Calculated properties

- SrMgNiGa (R3m): r²SCAN interband ε2 at 0.5 eV 58, interband ε2 at 0.75 eV 39, interband ε2 at 1 eV 28, interband ε2 at 1.25 eV 18, interband ε2 at 1.5 eV 8.8, interband ε2 at 2 eV 9.7